Formula, Case, Method, Remark, Result
"Al- and H-doped o-Hf0.5Zr0.5O2 (Pca2₁), Al on 3.12% of cation sites and H on 1.56% of anion sites", "zero external stress, one Zr16Hf15AlO63H SQS supercell, one domain, index 1 for the long axis and 3 for the polar axis, pointing along P relative to fluorite", LDA, not checked against measurements, elastic constant C11 403 GPa; elastic constant C22 396 GPa; elastic constant C33 375 GPa; elastic constant C23 134 GPa; elastic constant C13 128 GPa; elastic constant C12 165 GPa
"ZrO2:Sn (Pca2₁, Sn on 6.25% of cation sites)", "single-domain (001) epitaxial film at +2% in-plane biaxial strain, single Zr30Sn2O64 SQS, 1 ∥ long axis, 3 ∥ polarization defined relative to the fluorite phase", LDA, not checked against measurements, elastic constant C11 258 GPa; elastic constant C22 357 GPa; elastic constant C33 332 GPa; elastic constant C23 106 GPa; elastic constant C13 71 GPa; elastic constant C12 80 GPa
"wurtzite GaN alloyed with Be and Ge at 12.5% and 12.5% of the cation sites, respectively", "single-domain, fully relaxed Ga36Be6Ge6N48 supercell, one special quasi-random structure", r²SCAN+rVV10, not checked against measurements, elastic constant C11 369 GPa; elastic constant C12 130 GPa; elastic constant C13 94 GPa; elastic constant C33 396 GPa; elastic constant C44 101 GPa
wurtzite-structure Zn0.67Mg0.33O with 4.17% cation-site occupancy by lanthanum and 2.08% charge-compensating metal-site vacancies, "single-domain, fully relaxed Zn29Mg16La2O48 supercell, one special quasi-random structure", LDA, not checked against measurements, elastic constant C11 176 GPa; elastic constant C12 104 GPa; elastic constant C13 96 GPa; elastic constant C33 172 GPa; elastic constant C44 38 GPa
"ZnS (wurtzite), Cd content 8.33% of cation sites", "single-domain, fully relaxed Zn44Cd4S48 supercell, one special quasi-random structure", HSE06, not checked against measurements, elastic constant C11 118 GPa; elastic constant C12 55 GPa; elastic constant C13 43 GPa; elastic constant C33 137 GPa; elastic constant C44 28 GPa
polar orthorhombic (Pca21) ZrO2 with Ho on 12.5% of the cation sites and compensating vacancies on 3.12% of the O sites, "zero external stress, one Zr28Ho4O62 SQS supercell, one domain, index 1 for the long axis and 3 for the polar axis, pointing along P relative to fluorite", r2SCAN, not checked against measurements; a more distorted form of the stress-free polar phase is lower, elastic constant C11 330 GPa; elastic constant C22 361 GPa; elastic constant C33 373 GPa; elastic constant C23 130 GPa; elastic constant C13 111 GPa; elastic constant C12 136 GPa